crystal  symmetry  system  theory  remark  result
reaction Ru(PhEt)(chd)* + O* → Ru(cyclo[C(CH2CH2)CHCHCHCHCH])(chd)* + OH* on Ru(10-15) precovered with 5.9 O per nm²  -  1.69 nm² cell, PhEt: ethylbenzene, chd: 1,3-cyclohexadiene  optB88-vdW//rev-vdW-DF2  the same calculation in rev-vdW-DF2 missed its lab check on clean surfaces' barriers; the barrier may be far too high, as the path may not begin at the reactant's lowest pose; the layer rearranges into a higher form than its reference, and a lower one may exist; the search may have missed a lower arrangement of the layer; the clean surface was searched harder than the layer; the clean surface's cell may differ in width  TS energy shift, covered minus clean surface, gas-referenced 3.45 eV
beta-Ga2O3  C2/m  Ca on Ga's site next to Ti on Ga's site, charge +1, spin 1/2, on the Ga site with 6 O at a mean 2.00 Å and the Ga site with 6 O at a mean 2.00 Å, about C1 symmetry, nucleus: Ga with 6 O at 1.93 to 2.07 Å, 2.07 Å from the atom with the most spin  HSE06  -  ⁶⁹Ga quadrupole coupling constant 15.4 MHz; quadrupole asymmetry parameter 0.57; atomic spin population (Voronoi partitioning) -0.005 electrons; s-orbital spin population in the atom's PAW sphere -0.003 electrons; site-projected net spin of p character (PAW sphere) -0.005 electrons
isolated Cl adatom on an unsupported BiOCl monolayer  -  -  r²SCAN+rVV10  not checked against measurements  binding energy of the free neutral atom to the sheet (positive if bound) 0.48 eV
Mg3CdTe4  P-43m  N on Te's site, an ordered alloy  DD-RSH-CAM  spin-orbit coupling matters here, and is left out; a lower state may be missing; this method missed its lab check  charge-state transition level (+1/0) referenced to the VBM 0.31 eV; donor ionization energy (+1/0) 3.05 eV; acceptor ionization energy (0/-1) 0.90 eV; charge-state transition level (0/-1) under the CBM 2.46 eV
Mo  Im-3m, No. 229  yttrium diffusing by the vacancy mechanism, occupying the Mo lattice site, associated with a missing Mo atom  r2SCAN  not checked against measurements  migration barrier in all three dimensions 1.71 eV; energy of the highest solute–vacancy exchange transition state above the lowest-energy solute–vacancy pair 0.32 eV; binding energy of the solute–vacancy pair (positive values mean binding) 0.65 eV
uncoated wurtzite-phase ZnO (10-10)  -  ordered monolayer of the sulfonic acid C4H10O3S (R-SO3H → RSO3* + H*, R = butyl, H* on a surface anion), molecules packed at 3.98 per nm², 2 to a cell  rev-vdW-DF2  not checked against measurements  reaction energy per molecule relative to the uncoated surface and gas-phase molecules (negative = favorable) -2.75 eV; monolayer formation energy per unit area from the uncoated surface and the gas (negative if favourable) -10.9 eV/nm²
SiO<sub>2</sub>(101) (α-cristobalite, 4.9 single silanols/nm²)  -  band of the Si-O stretch of OH bonded to Si (mixed with the motion of the slab's own bonds; the higher in wavenumber of 2 such; one mode per cell) at the reacting site after the step O-HfCl3* + H2O2 → O-HfCl2(OOH)* + HCl (earlier: HfCl4 binds at O-H and loses Cl as HCl), cell area 1.6 nm²  r²SCAN+rVV10  such values missed their lab check in r2SCAN+rVV10; the product may have lower forms  harmonic frequency 987 cm^-1; harmonic wavenumber with deuterium substituted for hydrogen 962 cm^-1
AlFe  Pm-3m, No. 221  (112)[-1-11] shear loading, all other σ<sub>ij</sub> = 0  r2SCAN  a lower, probably false magnetic state was set aside; run without spin, though a magnetic state lies lower at the highest stress  strain normal to the shear plane at 1.4% shear strain 0.2 %; strain normal to the shear plane at 3.5% shear strain 0.6 %; strain normal to the shear plane at 7% shear strain 1.2 %
initially bare amorphous HfO2, then modified (O replaced by 2 F: 7.5 per nm²)  -  recoil ejection of HfF from the surface, kick along the outward normal to the group HfF as a whole, which has 1 Hf-O and 5 Hf-F bonds to the surface and whose Hf lies 2.21 Å below the highest atom, 1.19 nm² cell at 0 K  r²SCAN molecular dynamics  not checked against measurements; it probably comes clear as an ion, and the cost of making it neutral is counted; may be off, as the trajectory didn't conserve energy well; a learned potential made the glass; the threshold for a recoil of one of its atoms alone could be quite different  minimum recoil energy for the Hf to leave as HfF<sub>5</sub> 14.8 eV
amorphous InGaZnO<sub>4</sub>  -  In atom (neighbours O at 2.14, 2.15, 2.16, 2.18, 2.19 and 2.20 Å; nearest metal Zn at 2.95 Å; 3.23 Å from the defect) at an O vacancy with one H 2.7 Å away (charge 0; as H on metal; the missing O was bonded to 1 In, 1 Ga and 1 Zn; the metals nearest to the vacant site are In at 2.0 Å, Zn at 2.1 Å, Zn at 2.3 Å, Zn at 3.1 Å and In at 3.2 Å)  LAK on r²SCAN geometries  not checked against measurements; a learned potential made the glass; the structure isn't a minimum in HSE06; it may ionize in a larger cell; the isotropic part lacks core polarization; this form is never the stable one in HSE06  isotropic hyperfine interaction with the indium-115 nucleus 90.0 MHz; weakest principal hyperfine coupling to the indium-115 nucleus 89.0 MHz; middle eigenvalue of the In-115 hyperfine matrix (ordered by magnitude) 90.0 MHz; largest-magnitude eigenvalue of the In-115 hyperfine matrix 91.0 MHz
hydroxylated α-Al<sub>2</sub>O<sub>3</sub>(0001) surface with 5.1 terminal and 5.1 bridging OH groups per nm²  -  surface Al atom (bonded to 4 O, and to O of the adsorbate; 1.6 Å below the adsorbate-free surface's top heavy atom) beside intact adsorbed acetic acid, areal coverage of 0.73 per square nanometer  PBEsol ΔSCF on r²SCAN+rVV10 geometries  its calibration, in a metal, may not carry over; a bond of the surface opens  Al 2p3/2 BE (vs. E<sub>vac</sub> of the adsorbate-free surface, one-point calibration to experiment) 80.20 eV
amorphous InGaZnO_x (In/Ga/Zn molar ratio 2/1/1)  -  O atom (bonded to 1 In and 2 Ga at 1.88 to 2.21 Å), quenched, defect-free, sample ID 8  r2SCAN  such values missed their lab check; a learned potential made the glass  oxygen-17 quadrupolar coupling C_Q 5.37 MHz; η (EFG) 0.32